| Compound | System | Method | Shortest central atom–ligand distance d(Ti–N) [Å] | Maximum centre-to-ligand Ti–N distance [Å] | Ti–S interatomic distance [Å] | Minimum N-Ti-N angle [deg] | max. bond angle N-Ti-N [deg] | Smallest N–Ti–S valence angle [deg] |
|---|---|---|---|---|---|---|---|---|
| gaseous Ti(NMe2)3(SMe)⁺ | doublet, cation of: tris(dimethylamido)(methanethiolato)titanium | ωB97X-D3(BJ) | 1.836 | 2.086 | 2.257 | 99 | 115 | 106 |